Simulation summary

Within PET-OMat-S (machine-learned potential), tetragonal MgCdSc8Zr2 [I4/mmm, No. 139] (+1.6% (110) biaxial strain, out-of-plane dimension fixed) is found to have a lowest zone-centre optic mode frequency (negative when imaginary) of 63.32 cm⁻¹.
Within HSE06, SnPtO4 [I41md] is found to have a lowest zone-centre optic mode frequency (negative when imaginary) of 90.37 cm⁻¹.
Tl2Ga2STe3 [P3m1] was studied in r2SCAN+D3(BJ), where its lowest zone-centre optic mode frequency (negative when imaginary) equals 15.48 cm⁻¹.
antifluorite Rh2As was studied in PBEsol, where its lowest zone-centre optic mode frequency (negative when imaginary) equals 223.0 cm⁻¹, its λ equals 0.158 and its electronic mean free path at room temperature equals 23.65 nm.
Within r2SCAN, trigonal In6PAs4Sb [P3m1, No. 156] is found to have a lowest zone-centre optic mode frequency (negative when imaginary) of 26.36 cm⁻¹.
monoclinic Ba4Ag2AsP [P2/m, No. 10] was studied in PET-MAD-S 1.6 (machine-learned potential), where its lowest zone-centre optic mode frequency (negative when imaginary) equals 26.49 cm⁻¹, its isotropic average of the lattice thermal conductivity tensor at room temperature equals 0.880 W/(m·K) and its mean κ_lat of the monoisotopic crystal at room temperature equals 0.882 W/(m·K).
D03 Fe3Ga [Fm-3m] was studied in PBEsol, where its lowest zone-centre optic mode frequency (negative when imaginary) equals 212.1 cm⁻¹.
rhombohedral MgAl2SnO6 [R3, No. 146] was studied in rigid-ion Morse (force field), where its lowest zone-centre optic mode frequency (negative when imaginary) equals 217.2 cm⁻¹.
Within PBEsol, Au2AgIn [P4/mmm] is found to have a lowest zone-centre optic mode frequency (negative when imaginary) of 60.82 cm⁻¹.
tetragonal BaNi2Si2N [I4/mmm, No. 139] was studied in r2SCAN, where its lowest zone-centre optic mode frequency (negative when imaginary) equals 138.8 cm⁻¹.
Within HISS, Ti2Ir3Al [P4/mmm] is found to have a lowest zone-centre optic mode frequency (negative when imaginary) of 47.08 cm⁻¹.
Within r2SCAN, tetragonal TiAu2 [I4/mmm, No. 139] (biaxially strained by -1.2% in the (100) plane) is found to have a lowest zone-centre optic mode frequency (negative when imaginary) of 114.3 cm⁻¹.
Within r2SCAN, monoclinic Rb2KTlCl4 [P2/m, No. 10] is found to have a lowest zone-centre optic mode frequency (negative when imaginary) of 35.75 cm⁻¹.
Within PBEsol, orthorhombic FrK4Br5 [Immm, No. 71] (under uniaxial strain of +3.6% in the [010] direction) is found to have a lowest zone-centre optic mode frequency (negative when imaginary) of 23.71 cm⁻¹, a mean high-frequency relative permittivity of 2.616 and a static refractive index n(0) averaged over directions of 1.617.
Within HSE06, TaNi [P4/nmm] is found to have a lowest zone-centre optic mode frequency (negative when imaginary) of 146.0 cm⁻¹.
Within PBEsol, orthorhombic Rh2CdHg3 [Cmmm, No. 65] (under uniaxial strain of +1.5% in the [010] direction) is found to have a lowest zone-centre optic mode frequency (negative when imaginary) of 64.08 cm⁻¹.
Within PBEsol, orthorhombic PbHgSn2Se4 [Pmmm, No. 47] is found to have a lowest zone-centre optic mode frequency (negative when imaginary) of -27.30 cm⁻¹.
Hf3Pt2Au [P4/mmm] was studied in PET-OMat-S (machine-learned potential), where its lowest zone-centre optic mode frequency (negative when imaginary) equals 37.07 cm⁻¹.
orthorhombic Sc2ZrO [Cmmm, No. 65] was studied in PBEsol, where its lowest zone-centre optic mode frequency (negative when imaginary) equals 163.0 cm⁻¹.
chalcostibite CuSbS2 [Pnma, No. 62] (under uniaxial strain of +3.6% in the [100] direction) was studied in PBEsol, where its lowest zone-centre optic mode frequency (negative when imaginary) equals 33.58 cm⁻¹.
tetragonal BaIrGe [P4/nmm, No. 129] was studied in PBEsol, where its lowest zone-centre optic mode frequency (negative when imaginary) equals 68.74 cm⁻¹.
Within PET-MAD-S 1.6 (machine-learned potential), monoclinic Ba4Cd2Sb3P [Cm, No. 8] (in the unit cell of Ba4Zn2Sb3P) is found to have a lowest zone-centre optic mode frequency (negative when imaginary) of 32.09 cm⁻¹.
rhombohedral In3GaAlSb5 [R3m, No. 160] (under +1.5% shear between [0001] and [1-100]) was studied in r2SCAN, where its lowest zone-centre optic mode frequency (negative when imaginary) equals 28.14 cm⁻¹.
Within PBEsol, hexagonal Ta3AlC2 [P63/mmc, No. 194] (under uniaxial strain of +1.5% in the [0001] direction) is found to have a lowest zone-centre optic mode frequency (negative when imaginary) of 47.76 cm⁻¹.
trigonal Ga4Al2P5Sb [P3m1, No. 156] was studied in PET-OMat-S (machine-learned potential), where its lowest zone-centre optic mode frequency (negative when imaginary) equals 40.83 cm⁻¹.
C40 CrSi2 [P6222, No. 180] (under uniaxial strain of +1.5% in the [11-20] direction) was studied in PBEsol, where its lowest zone-centre optic mode frequency (negative when imaginary) equals 203.5 cm⁻¹.
rhombohedral Co3IrGeSi3 [R3, No. 146] was studied in PBEsol, where its lowest zone-centre optic mode frequency (negative when imaginary) equals 136.4 cm⁻¹.
rhombohedral Mg3Hg2Te5 [R3m, No. 160] was studied in HSE06, where its lowest zone-centre optic mode frequency (negative when imaginary) equals 17.88 cm⁻¹.
trigonal ScGaAl2N4 [P3m1, No. 156] (pressurized to 6 GPa) was studied in r2SCAN, where its lowest zone-centre optic mode frequency (negative when imaginary) equals 109.9 cm⁻¹, its isotropic average of the lattice thermal conductivity tensor at room temperature equals 78.72 W/(m·K), its lattice contribution to the thermal conductivity normal to the c axis at room temperature equals 100.6 W/(m·K), its lattice thermal conductivity κ_L along c at room temperature equals 34.87 W/(m·K) and its mean κ_lat of the monoisotopic crystal at room temperature equals 80.78 W/(m·K).
Au2Cu2SnSb [I4mm] (-1% biaxial strain in the (001) plane) was studied in r2SCAN, where its lowest zone-centre optic mode frequency (negative when imaginary) equals 29.85 cm⁻¹.
rhombohedral MgGeN2 [R3m, No. 160] was studied in AM05, where its lowest zone-centre optic mode frequency (negative when imaginary) equals 144.2 cm⁻¹.
Within rVV10, trigonal Sn2S2SeTe [P3m1, No. 156] (in the unit cell of Zr2S2SeTe) is found to have a lowest zone-centre optic mode frequency (negative when imaginary) of 25.92 cm⁻¹.